Relaxed structures from a DFT study of the aqueous cleavage of the Ge-Ge bond of GeH-Ge at a corner of a ten-atom cage cut from germanium and capped with H, as on a (111) face (a cluster model of germanium) by HF2⁻; 3 further explicit waters

They can include metastable forms and fragments. Learned potentials proposed many of the starting structures.

The reactants' complex (2 F, 10 Ge, 23 H and 3 O atoms, charge -1, singlet), relaxed in B3LYP-D4 in a continuum of water:
38
pbc="F F F"
Ge -1.657 0.461 -1.964
Ge -1.385 -1.96 -1.826
Ge 0.356 -2.638 -3.399
Ge 2.457 -1.54 -2.818
Ge 2.155 0.882 -2.917
Ge 0.426 1.561 -1.33
Ge 1.172 0.916 0.901
Ge 1.376 -1.512 1.03
Ge -0.715 -2.614 0.427
Ge 3.099 -2.204 -0.558
F -0.41 1.663 4.979
F -1.429 -0.135 4.006
O -0.897 3.977 3.604
O -2.188 3.188 1.231
O -2.747 0.574 1.824
H -2.013 0.855 -3.42
H -2.837 0.932 -1.08
H -2.723 -2.659 -2.196
H 0.534 -4.178 -3.366
H -0.06 -2.269 -4.845
H 3.563 -1.966 -3.822
H 1.763 1.305 -4.356
H 3.49 1.598 -2.591
H 0.234 3.103 -1.387
H 2.566 1.547 1.156
H 0.232 1.462 1.993
H 1.794 -1.931 2.466
H -1.832 -2.269 1.443
H -0.525 -4.151 0.487
H 3.301 -3.74 -0.5
H 4.459 -1.563 -0.181
H -0.904 0.777 4.504
H -0.719 3.14 4.084
H -1.333 3.699 2.768
H -2.363 2.227 1.399
H -1.534 3.2 0.516
H -2.24 0.282 2.623
H -2.465 -0.022 1.114

The products' complex (2 F, 10 Ge, 23 H and 3 O atoms, charge -1, singlet), relaxed in B3LYP-D4 in a continuum of water:
38
pbc="F F F"
Ge 1.206 -1.656 0.581
Ge 0.127 -1.552 -1.604
Ge -2.032 -2.67 -1.383
Ge -3.418 -1.649 0.347
Ge -2.224 -1.46 2.467
Ge -0.064 -0.354 2.205
Ge -0.368 1.992 1.595
Ge 0.003 2.447 -0.771
Ge -0.16 0.712 -2.475
Ge -4.254 0.527 -0.379
F 2.011 1.614 -0.402
F -1.684 3.29 -1.126
O 3.422 1.424 1.793
O 3.605 0.249 -1.962
O 5.405 0.167 0.217
H 1.166 -3.137 1.045
H 2.694 -1.258 0.53
H 0.982 -2.353 -2.625
H -2.797 -2.641 -2.731
H -1.805 -4.164 -1.035
H -4.657 -2.559 0.572
H -2.007 -2.878 3.056
H -3.107 -0.69 3.482
H 0.672 -0.4 3.574
H 0.631 2.85 2.411
H -1.785 2.454 2.014
H 0.799 3.721 -1.13
H 0.935 0.977 -3.539
H -1.518 0.812 -3.211
H -5.798 0.51 -0.453
H -3.846 1.644 0.602
H -3.723 0.898 -1.777
H 2.971 0.79 2.369
H 3.187 -0.613 -2.108
H 2.831 1.506 0.998
H 2.95 0.754 -1.411
H 4.788 0.575 0.864
H 4.861 0.119 -0.599

An intermediate (2 F, 10 Ge, 23 H and 3 O atoms, charge -1, singlet), relaxed in B3LYP-D4 in a continuum of water:
38
pbc="F F F"
Ge 2.531 2.939 -0.456
Ge 1.978 1.319 1.279
Ge 3.04 -0.832 0.818
Ge 2.16 -1.756 -1.274
Ge 2.945 -0.185 -2.983
Ge 1.964 2.028 -2.648
Ge -0.468 1.955 -2.842
Ge -1.588 1.352 -0.751
Ge -0.432 0.934 1.363
Ge -0.304 -2.173 -1.222
F -2.434 2.974 -0.348
F -1.497 -2.853 3.468
O -2.409 -3.146 1.27
O -4.08 -1.022 1.393
O -2.954 -0.508 3.87
H 4.043 3.276 -0.394
H 1.771 4.269 -0.218
H 2.417 1.87 2.663
H 4.581 -0.639 0.783
H 2.758 -1.77 2.023
H 2.986 -3.064 -1.511
H 4.491 -0.015 -3.024
H 2.541 -0.66 -4.406
H 2.472 3.006 -3.745
H -1.016 3.349 -3.248
H -0.919 0.958 -3.935
H -2.862 0.491 -0.952
H -0.694 -0.532 1.763
H -1.117 1.824 2.433
H -0.613 -0.589 -1.274
H -0.417 -2.329 -2.812
H -1.855 -2.999 2.501
H -1.74 -2.968 0.556
H -3.059 -2.392 1.209
H -3.779 -0.358 0.752
H -3.724 -0.72 2.264
H -2.359 0.254 3.794
H -2.361 -1.288 3.843
